Computed values

At the G0W0 with the Wannier-Mott model (from r²SCAN) level, trigonal Zr4Sc2O8Se2S (space group P-3m1) (remark: estimated for the indirect exciton, with the direct one at 2.65 eV, and with the binding by the Wannier-Mott model) shows a calculated optical gap by G0W0 and the Bethe-Salpeter equation of 2.44 eV.